| Crystal | Symmetry | System | Theory | Remark | Highest phonon wavenumber at q = 0 (without LO–TO splitting) [cm-1] |
|---|---|---|---|---|---|
| InGa5Bi6 | P3m1 | at 8 GPa | DFT-PBEsol | without LO-TO splitting | 219 |
| BaPt4Cd | F-43m | - | PET-OMat-S (machine-learned potential) | without LO-TO splitting | 184 |
| AlTe | Fm-3m | +0.75% uniaxial strain along [001] | DFT (LDA) | without LO-TO splitting | 157 |
| Ta4SiC2Sb | P-6m2 | - | SevenNet-l3i5 (machine-learned potential) | without LO-TO splitting | 527 |